Simulation summary

ordered Ta0.25Nb0.75N (Pmm2) was studied in PET-OMat-S (machine-learned potential) (remark: without LO-TO splitting), where its maximum zone-center phonon frequency (no LO-TO splitting) equals 645 cm⁻¹.